Computed values

lonsdaleite (carbon), +2% (0001) biaxial strain by LCBOP (force field) => lowest ω_opt(Γ) (< 0 if imaginary) 678.5 cm⁻¹
ordered In0.25Al0.75P0.5As0.5 (Pm), +2.4% biaxial strain parallel to (001), zero out-of-plane strain by DFT-PBE => lowest ω_opt(Γ) (< 0 if imaginary) 57.46 cm⁻¹
wurtzite zinc telluride by DFT-PBEsol => lowest ω_opt(Γ) (< 0 if imaginary) 44.34 cm⁻¹
1T-HfSe2 (P-3m1), +2.4% shear strain between [11-20] and [0001] by rev-vdW-DF2 => lowest ω_opt(Γ) (< 0 if imaginary) 99.69 cm⁻¹
RbAgF3 (Pm-3m), uniaxially strained by +1% along [111] by SevenNet-0 (machine-learned potential) => lowest ω_opt(Γ) (< 0 if imaginary) 62.71 cm⁻¹
γ-molybdenum monocarbide (P-6m2), uniaxially strained by -1% along [0001] by DFT (LDA) => lowest ω_opt(Γ) (< 0 if imaginary) 580.3 cm⁻¹
Sc2Zr2O7 (Fd-3m) by SevenNet-0 (machine-learned potential) => lowest ω_opt(Γ) (< 0 if imaginary) -177.0 cm⁻¹
AlLuO3 (P3m1) by SevenNet-0 (machine-learned potential) => lowest ω_opt(Γ) (< 0 if imaginary) 112.8 cm⁻¹
NiHg4 (Im-3m), at 3 GPa by PET-OMat-S (machine-learned potential) => lowest ω_opt(Γ) (< 0 if imaginary) 15.65 cm⁻¹
alpha-tin monoxide (P4/nmm), -2.25% biaxial strain parallel to (001), zero out-of-plane strain by PBE+D3 => lowest ω_opt(Γ) (< 0 if imaginary) 107.5 cm⁻¹
Li2HOI (Pnma) by SevenNet-l3i5 (machine-learned potential) => lowest ω_opt(Γ) (< 0 if imaginary) 33.02 cm⁻¹
Cd4GeS3Te2 (I4mm) by MACE-MPA-0 (machine-learned potential) => lowest ω_opt(Γ) (< 0 if imaginary) -121.7 cm⁻¹
NbCrN (P4/nmm), -0.5% biaxial strain in the (001) plane by DFT-PBE => lowest ω_opt(Γ) (< 0 if imaginary) 136.6 cm⁻¹
ordered In0.5Ga0.5P0.5As0.5 (R3m) by DFT-PBE => lowest ω_opt(Γ) (< 0 if imaginary) 55.82 cm⁻¹
Mg3CdZn2O6 (Pm) by SevenNet-0 (machine-learned potential) => lowest ω_opt(Γ) (< 0 if imaginary) 69.12 cm⁻¹
MoAlN2 (P3m1) by DFT-PBE => lowest ω_opt(Γ) (< 0 if imaginary) 165.8 cm⁻¹
CsLaZr2O6 (Amm2) by DFT-PBE => lowest ω_opt(Γ) (< 0 if imaginary) -33.08 cm⁻¹
boron nitride (Fmm2), +1.5% biaxial strain parallel to (010), zero out-of-plane strain by DFT (LDA) => lowest ω_opt(Γ) (< 0 if imaginary) 761.3 cm⁻¹
Zr3PtSi4 (Pm) by SevenNet-0 (machine-learned potential) => lowest ω_opt(Γ) (< 0 if imaginary) 80.28 cm⁻¹
PdNi3Ge4 (P21/m) by MACE-MPA-0 (machine-learned potential) => lowest ω_opt(Γ) (< 0 if imaginary) 80.29 cm⁻¹
niobium phosphide (I41md), -2% (001) biaxial strain by MACE-MPA-0 (machine-learned potential) => lowest ω_opt(Γ) (< 0 if imaginary) 148.8 cm⁻¹
GaBP2 (P3m1), +2% [0001] uniaxial strain, lateral dimensions fixed by DFT-PBE => lowest ω_opt(Γ) (< 0 if imaginary) 125.5 cm⁻¹
manganese(II) iodide, atomically thin sheet by PBEsol+U => lowest ω_opt(Γ) (< 0 if imaginary) 65.92 cm⁻¹
Mg2SeTe (R3m) by DFT-PBEsol => lowest ω_opt(Γ) (< 0 if imaginary) 44.07 cm⁻¹
ordered Sn0.5Si0.5C (P-6m2), lattice parameters set to GeSiC2 values by rev-vdW-DF2 => lowest ω_opt(Γ) (< 0 if imaginary) -375.4 cm⁻¹
Ba2PbHfO6 (P4/mmm) by MACE-MPA-0 (machine-learned potential) => lowest ω_opt(Γ) (< 0 if imaginary) 68.49 cm⁻¹
ordered ScIn0.5Ga0.5O3 (P-6m2) by SevenNet-l3i5 (machine-learned potential) => lowest ω_opt(Γ) (< 0 if imaginary) -100.4 cm⁻¹
Al2NP (R3m), -0.75% (0001) biaxial strain by DFT-PBE => lowest ω_opt(Γ) (< 0 if imaginary) 151.3 cm⁻¹
YTaAg3Ga3 (P-4m2) by PET-OMAD-S (machine-learned potential) => lowest ω_opt(Γ) (< 0 if imaginary) 57.55 cm⁻¹
TiSiS4 (P-4m2) by PBE+D3(BJ) => lowest ω_opt(Γ) (< 0 if imaginary) 42.58 cm⁻¹
NiPd (P4/nmm) by PET-OMat-S (machine-learned potential) => lowest ω_opt(Γ) (< 0 if imaginary) 113.8 cm⁻¹
Li5SbO5 (C2/m) by DFT (LDA) => lowest ω_opt(Γ) (< 0 if imaginary) 153.4 cm⁻¹